Task: estimate the RPBE at r2SCAN's lattice result for Ga on Si's site next to interstitial O in zinc-blende SiGe [F-43m] (an ordered alloy, charge -1, Cs symmetry, local vibrational mode: the highest of 3, mainly a stretch of Si-O).
Answer: harmonic mode frequency ω (64-site supercell, Brillouin zone sampled at one point) 950 cm^-1